Computed values

InMgAgI<sub>6</sub> [#146] was studied in r2SCAN with spin-orbit coupling, where its VB-edge spin splitting Δ<sub>v</sub> from r2SCAN equals 6 meV, its Rashba spin-orbit coupling strength at the top of the valence band in r2SCAN equals 0.04 eV Å, its r²SCAN spin-splitting energy ΔE at the CBM equals 34 meV and its valley splitting at the valence band maximum (r2SCAN) equals 0.000 meV.
Within r2SCAN with spin-orbit coupling, UBaO<sub>2</sub>F<sub>4</sub> [#12] is found to have a VB-edge spin splitting Δ<sub>v</sub> from r2SCAN of 0.000 meV, a Rashba spin-orbit coupling strength at the top of the valence band in r2SCAN of 0.00 eV Å, a r²SCAN spin-splitting energy ΔE at the CBM of 0.000 meV, an α<sub>R</sub> (CBM, r2SCAN) of 0.00 eV Å and a valley splitting at the valence band maximum (r2SCAN) of 0.000 meV.
Within r2SCAN with spin-orbit coupling, WNbTlO<sub>6</sub> [#46] is found to have a VB-edge spin splitting Δ<sub>v</sub> from r2SCAN of 9 meV, a r²SCAN spin-splitting energy ΔE at the CBM of 102 meV and a valley splitting at the valence band maximum (r2SCAN) of 9 meV.
CaSr<sub>4</sub>BaO<sub>6</sub> [#47] was studied in r2SCAN with spin-orbit coupling, where its VB-edge spin splitting Δ<sub>v</sub> from r2SCAN equals 0.000 meV, its Rashba spin-orbit coupling strength at the top of the valence band in r2SCAN equals 0.00 eV Å, its r²SCAN spin-splitting energy ΔE at the CBM equals 0.000 meV, its α<sub>R</sub> (CBM, r2SCAN) equals 0.00 eV Å and its valley splitting at the valence band maximum (r2SCAN) equals 0.000 meV.
BiZnCaSrAs [#36] was studied in r2SCAN with spin-orbit coupling, where its VB-edge spin splitting Δ<sub>v</sub> from r2SCAN equals 218 meV, its Rashba spin-orbit coupling strength at the top of the valence band in r2SCAN equals 2.08 eV Å, its single-axis spin fraction at the valence band edge in r²SCAN equals 100 %, its r2SCAN overall share of valence-band-edge spins along a single axis equals 100 % and its r²SCAN spin-splitting energy ΔE at the CBM equals 107 meV.
Within r2SCAN with spin-orbit coupling, SnGaZnP<sub>3</sub> [#8] is found to have a VB-edge spin splitting Δ<sub>v</sub> from r2SCAN of 0.000 meV, a Rashba spin-orbit coupling strength at the top of the valence band in r2SCAN of 0.06 eV Å, a single-axis spin fraction at the valence band edge in r²SCAN of 93 %, a r2SCAN overall share of valence-band-edge spins along a single axis of 92 % and a r²SCAN spin-splitting energy ΔE at the CBM of 2 meV.
Within r2SCAN with spin-orbit coupling, Hg<sub>3</sub>Rb<sub>2</sub>Se<sub>4</sub> [#2] is found to have a VB-edge spin splitting Δ<sub>v</sub> from r2SCAN of 0.000 meV, a Rashba spin-orbit coupling strength at the top of the valence band in r2SCAN of 0.00 eV Å, a r²SCAN spin-splitting energy ΔE at the CBM of 0.000 meV, an α<sub>R</sub> (CBM, r2SCAN) of 0.00 eV Å and a valley splitting at the valence band maximum (r2SCAN) of 0.000 meV.
Within r2SCAN with spin-orbit coupling, BaAlPbH [P3m1] is found to have a VB-edge spin splitting Δ<sub>v</sub> from r2SCAN of 0.000 meV, a Rashba spin-orbit coupling strength at the top of the valence band in r2SCAN of 0.05 eV Å, a r²SCAN spin-splitting energy ΔE at the CBM of 0.000 meV, an α<sub>R</sub> (CBM, r2SCAN) of 0.08 eV Å and a fraction of the CBM spin texture along a single axis (r2SCAN) of 50 %.
AuBrCl2 [C2/m] was studied in r2SCAN with spin-orbit coupling, where its VB-edge spin splitting Δ<sub>v</sub> from r2SCAN equals 0.000 meV, its Rashba spin-orbit coupling strength at the top of the valence band in r2SCAN equals 0.00 eV Å, its r²SCAN spin-splitting energy ΔE at the CBM equals 0.000 meV, its α<sub>R</sub> (CBM, r2SCAN) equals 0.00 eV Å and its valley splitting at the valence band maximum (r2SCAN) equals 0.000 meV.
In<sub>2</sub>PbTe<sub>4</sub> [#82] was studied in r2SCAN with spin-orbit coupling, where its VB-edge spin splitting Δ<sub>v</sub> from r2SCAN equals 64 meV, its r²SCAN spin-splitting energy ΔE at the CBM equals 157 meV, its α<sub>R</sub> (CBM, r2SCAN) equals 1.23 eV Å, its fraction of the CBM spin texture along a single axis (r2SCAN) equals 50 % and its r2SCAN overall share of conduction-band-edge spins along a single axis equals 50 %.
GaAg<sub>2</sub>Se<sub>2</sub>I [#9] was studied in r2SCAN with spin-orbit coupling, where its VB-edge spin splitting Δ<sub>v</sub> from r2SCAN equals 1 meV, its Rashba spin-orbit coupling strength at the top of the valence band in r2SCAN equals 0.08 eV Å, its single-axis spin fraction at the valence band edge in r²SCAN equals 85 %, its r2SCAN overall share of valence-band-edge spins along a single axis equals 85 % and its r²SCAN spin-splitting energy ΔE at the CBM equals 1 meV.
CdSb<sub>2</sub>Po<sub>2</sub>Br<sub>4</sub> [#156] was studied in r2SCAN with spin-orbit coupling, where its VB-edge spin splitting Δ<sub>v</sub> from r2SCAN equals 126 meV, its Rashba spin-orbit coupling strength at the top of the valence band in r2SCAN equals 1.96 eV Å, its single-axis spin fraction at the valence band edge in r²SCAN equals 50 %, its r2SCAN overall share of valence-band-edge spins along a single axis equals 50 % and its r²SCAN spin-splitting energy ΔE at the CBM equals 11 meV.
PtPdCsSe<sub>3</sub> [#12] was studied in r2SCAN with spin-orbit coupling, where its VB-edge spin splitting Δ<sub>v</sub> from r2SCAN equals 0.000 meV, its Rashba spin-orbit coupling strength at the top of the valence band in r2SCAN equals 0.00 eV Å, its r²SCAN spin-splitting energy ΔE at the CBM equals 0.000 meV, its α<sub>R</sub> (CBM, r2SCAN) equals 0.00 eV Å and its valley splitting at the valence band maximum (r2SCAN) equals 0.000 meV.
SnPdYLi [#216] was studied in r2SCAN with spin-orbit coupling, where its VB-edge spin splitting Δ<sub>v</sub> from r2SCAN equals 10 meV, its r²SCAN spin-splitting energy ΔE at the CBM equals 2 meV and its valley splitting at the valence band maximum (r2SCAN) equals 10 meV.
BiSiTe<sub>3</sub> [#148] was studied in r2SCAN with spin-orbit coupling, where its VB-edge spin splitting Δ<sub>v</sub> from r2SCAN equals 0.000 meV, its Rashba spin-orbit coupling strength at the top of the valence band in r2SCAN equals 0.00 eV Å, its r²SCAN spin-splitting energy ΔE at the CBM equals 0.000 meV, its α<sub>R</sub> (CBM, r2SCAN) equals 0.00 eV Å and its valley splitting at the valence band maximum (r2SCAN) equals 0.000 meV.
Within r2SCAN with spin-orbit coupling, antimony sulfide iodide [#62] is found to have a VB-edge spin splitting Δ<sub>v</sub> from r2SCAN of 0.000 meV, a Rashba spin-orbit coupling strength at the top of the valence band in r2SCAN of 0.00 eV Å, a r²SCAN spin-splitting energy ΔE at the CBM of 0.000 meV, an α<sub>R</sub> (CBM, r2SCAN) of 0.00 eV Å and a valley splitting at the valence band maximum (r2SCAN) of 0.000 meV.
Within r2SCAN with spin-orbit coupling, GaHg<sub>2</sub>AgTe<sub>4</sub> [#31] is found to have a VB-edge spin splitting Δ<sub>v</sub> from r2SCAN of 3 meV, a Rashba spin-orbit coupling strength at the top of the valence band in r2SCAN of 0.61 eV Å, a single-axis spin fraction at the valence band edge in r²SCAN of 81 %, a r2SCAN overall share of valence-band-edge spins along a single axis of 73 % and a r²SCAN spin-splitting energy ΔE at the CBM of 6 meV.
AgRbTe [#129] was studied in r2SCAN with spin-orbit coupling, where its VB-edge spin splitting Δ<sub>v</sub> from r2SCAN equals 0.000 meV, its Rashba spin-orbit coupling strength at the top of the valence band in r2SCAN equals 0.00 eV Å, its r²SCAN spin-splitting energy ΔE at the CBM equals 0.000 meV, its α<sub>R</sub> (CBM, r2SCAN) equals 0.00 eV Å and its valley splitting at the valence band maximum (r2SCAN) equals 0.000 meV.
Within r2SCAN with spin-orbit coupling, LuAlF6 [R-3] is found to have a VB-edge spin splitting Δ<sub>v</sub> from r2SCAN of 0.000 meV, a Rashba spin-orbit coupling strength at the top of the valence band in r2SCAN of 0.00 eV Å, a r²SCAN spin-splitting energy ΔE at the CBM of 0.000 meV, an α<sub>R</sub> (CBM, r2SCAN) of 0.00 eV Å and a valley splitting at the valence band maximum (r2SCAN) of 0.000 meV.
Within r2SCAN with spin-orbit coupling, digallium triselenide [#20] is found to have a VB-edge spin splitting Δ<sub>v</sub> from r2SCAN of 3 meV, a Rashba spin-orbit coupling strength at the top of the valence band in r2SCAN of 0.11 eV Å, a single-axis spin fraction at the valence band edge in r²SCAN of 61 %, a r2SCAN overall share of valence-band-edge spins along a single axis of 59 % and a r²SCAN spin-splitting energy ΔE at the CBM of 0.000 meV.
TlGeI2Cl [Pc] was studied in r2SCAN with spin-orbit coupling, where its VB-edge spin splitting Δ<sub>v</sub> from r2SCAN equals 2 meV, its Rashba spin-orbit coupling strength at the top of the valence band in r2SCAN equals 0.22 eV Å, its single-axis spin fraction at the valence band edge in r²SCAN equals 60 %, its r2SCAN overall share of valence-band-edge spins along a single axis equals 60 % and its r²SCAN spin-splitting energy ΔE at the CBM equals 80 meV.
Within r2SCAN with spin-orbit coupling, tungstic oxide [#14] is found to have a VB-edge spin splitting Δ<sub>v</sub> from r2SCAN of 0.000 meV, a Rashba spin-orbit coupling strength at the top of the valence band in r2SCAN of 0.00 eV Å, a r²SCAN spin-splitting energy ΔE at the CBM of 0.000 meV, an α<sub>R</sub> (CBM, r2SCAN) of 0.00 eV Å and a valley splitting at the valence band maximum (r2SCAN) of 0.000 meV.
GaAuTe [#160] was studied in r2SCAN with spin-orbit coupling, where its VB-edge spin splitting Δ<sub>v</sub> from r2SCAN equals 0.000 meV, its Rashba spin-orbit coupling strength at the top of the valence band in r2SCAN equals 0.04 eV Å, its r²SCAN spin-splitting energy ΔE at the CBM equals 63 meV and its valley splitting at the valence band maximum (r2SCAN) equals 0.000 meV.
Within r2SCAN with spin-orbit coupling, HfSb<sub>2</sub>O<sub>6</sub> [#143] is found to have a VB-edge spin splitting Δ<sub>v</sub> from r2SCAN of 1 meV, a Rashba spin-orbit coupling strength at the top of the valence band in r2SCAN of 0.05 eV Å, a single-axis spin fraction at the valence band edge in r²SCAN of 49 %, a r²SCAN spin-splitting energy ΔE at the CBM of 164 meV and a valley splitting at the valence band maximum (r2SCAN) of 0.000 meV.